{"compound": "tetragonal DyRuAsO", "space_group": "#129", "system": "in the unit cell of LaRuAsO", "method": "GGA-PBEsol", "mean nearest-neighbor separation [Å]": 2.358, "mean distance between the dysprosium site and the 4 closest atoms [Å]": 2.284}
{"compound": "cubic ZnTa2N4", "space_group": "#227", "method": "MACE-MPA-0 (machine-learned potential)", "Hill-averaged shear modulus GH [GPa]": 94.12, "Young's modulus (Voigt–Reuss–Hill average) [GPa]": 241.3, "elastic tensor component C11 [GPa]": 269.4, "elastic tensor component C12 [GPa]": 141.7, "elastic tensor component C44 [GPa]": 122.1, "νH": 0.282}
{"compound": "Li3Lu2ScTe6", "space_group": "P-31m", "method": "DFT-LDA", "E_form [eV atom⁻¹]": -1.25}
{"compound": "triclinic ordered HfTeSe0.5S3.5", "space_group": "#1", "method": "rVV10", "bulk modulus B0 [GPa]": 35}
{"compound": "hexagonal Si3C", "space_group": "#186", "method": "GGA-PBEsol", "density of states N(E) averaged over approximately EF ± 0.2 eV [states/eV per atom]": 0.186}
{"compound": "Mo3STe5", "space_group": "P3m1", "method": "rVV10", "remark": "without LO-TO splitting", "ω_max(Γ) [cm⁻¹]": 306}
{"compound": "orthorhombic ordered Ba0.5Sr0.5CuCrAs2", "space_group": "#21", "method": "HSE", "E_form [eV atom⁻¹]": -0.66}
{"compound": "tetragonal Ba2GaO3Cl", "space_group": "#129", "method": "AM05", "directional harmonic mean hole mass ⟨1/mh*⟩⁻¹ [m_e]": 1.627}